Calculated properties

[r2SCAN] YZr3Ir2 (011) (space group No. 26), terminated by a half-occupied layer of YZrIr over Zr: E_vac − EF = 3.2 eV
[r2SCAN] Cu3Sn (space group No. 194), dilute Ir dopant (remark: it replaces Cu; with a chemical potential of 0.0 eV for the replaced atom): solution energy relative to the elemental solute = -0.09 eV
[r²SCAN+rVV10] BaAl (space group P63/mmc): ΔHf = -0.2 eV/atom
[r2SCAN] CrGe (space group P213), (110) surface, ending in Ge over CrGe: E_vac − EF = 4.7 eV